Computed values

We ran r2SCAN+D3(BJ)-ATM on CuBO2 (110) in I-42d (12.2 Å slab) and found that its electron affinity is 3.46 eV.
When an ultrathin sheet of zinc perrhenate in P-3m1 (1-layer) is calculated with TASK, the electron affinity is 4.46 eV.
When Cd4ZnSe2Te3 (010) in Imm2 (8.8 Å slab) is calculated with r2SCAN, the electron affinity is 3.90 eV.
When the (001) surface of AgSbS2 in P2/c (10.8 Å film) is calculated with HSE06, the electron affinity is 3.78 eV.
We ran HSE06 on KGaPo2 (101) in I4/mcm (8.2 Å slab) and found that its electron affinity is 3.20 eV.
We ran HISS on the (010) surface of Ge2STe in P21/m (8.0 Å film) and found that its electron affinity is 4.08 eV.
We ran HSE12 on Mg2SeTe (11-20) in R3m (19.7 Å slab) and found that its electron affinity is 3.20 eV.
When an ultrathin sheet of Bi2Se2Te in R3m (3 monolayers) is calculated with r2SCAN+D3(BJ) (remark: doubtful), the electron affinity is 4.43 eV.